HfTa2Fe3 [P4/mmm, No. 123] | r2SCAN | magnitude of the Ta quadrupole coupling constant 613 MHz | highest pure quadrupole resonance frequency of tantalum 131 MHz
C8H12CuN4O6V2 [P21/c] | r2SCAN+rVV10 | magnitude of the V quadrupole coupling constant 3.99 MHz | highest pure quadrupole resonance frequency of vanadium 0.851 MHz
infinite-layer LaNiO2 | r2SCAN+U | magnitude of the O quadrupole coupling constant 2.52 MHz | highest pure quadrupole resonance frequency of oxygen 0.737 MHz
HfCrGe [P-62m, No. 189] | r2SCAN | magnitude of the Cr quadrupole coupling constant 2.27 MHz | highest pure quadrupole resonance frequency of chromium 1.13 MHz